When a Zn atom (neighbours O at 2.03, 2.04, 2.07 and 2.22 Å; H at 1.71 Å; nearest metal Zn at 3.08 Å; 1.71 Å from the defect) at interstitial H (charge -1; as H on metal; nearest metals Zn at 1.7 Å, In at 1.9 Å, Zn at 2.6 Å, Zn at 3.4 Å and Ga at 3.4 Å) in amorphous-phase InGaZnO4 is calculated with r²SCAN ΔSCF (remark: not checked against measurements; a learned potential made the glass; usually not the lowest form at this charge; without the cell's charged background, about 0.2 eV higher per unit of positive charge), the core-level Zn 2p binding-energy shift (relative to its element's mean in the defect-free film) is 0.03 eV.